formula; case; functional; remark; result
Si(100)-(2×1), with one H on each dimer atom; "reaction Si-H* + Cu(hfac)(vtms) → Si-Cu(vtms)* + Hhfac (ligand exchange on a hydrogen-ended surface; vtms = vinyltrimethylsilane), 1.18 nm² cell"; r2SCAN+rVV10; crowded by its periodic images; "change in the cell's outward dipole (at the transition state, from the surface before the step) 0.23 e Å; Hirshfeld charge of the reacting Si atom (at the transition state) -0.03 e; Hirshfeld charge of the reacting H atom (at the transition state) 0.02 e; Hirshfeld charge of the reacting Cu atom (at the transition state) 0.30 e"
α-cristobalite SiO2(101) with 4.9 single silanols per nm²; reaction O-H* + AlMe2Cl → O-AlMe2* + HCl (first ligand exchange), 1.63 nm² cell; r2SCAN+rVV10; -; change in the cell's outward dipole (after the step, with any gaseous product gone, from the surface before the step) -0.05 e Å
otherwise clean GaP(110); "reaction Ga(CH3)2* → GaCH3* + CH3* (decomposition of an adsorbed fragment; the group's CH3 moves to a surface Ga atom that is bonded to its site, and its Ga atom bonds to a surface Ga atom that is bonded to its site) at two bonded surface atoms (Ga-CH3 and P-Ga(CH3)2), 1.25 nm² cell"; r2SCAN+rVV10; -; "change in the cell's outward dipole (at the transition state, from the surface before the step) 0.09 e Å; change in the cell's outward dipole (with the products adsorbed, from the surface before the step) -0.01 e Å"
Ge(100)-(2×1), with one Cl on each dimer atom; "etch step (*Ge)2GeCl2 + H2O(g) → (*Ge)GeCl2(OH) + *GeH (H2O breaking the Ge-Ge back bond; once the site has reacted with 1 Cl2), 1.28 nm² cell"; r2SCAN+rVV10; includes the strain of a crowded layer; change in the cell's outward dipole (with the products adsorbed, from the surface before the step) 0.05 e Å